Simulation summary

NiV2MoO6 (space group R3) / DFT-PBEsol (remark: not the ground state) / density of electronic states g(E) within roughly 0.2 eV on either side of the Fermi level 0.740 states/eV per atom / near-E$_{F}$ spin polarization 23.08 % / maximum local spin moment 0.972 μ_B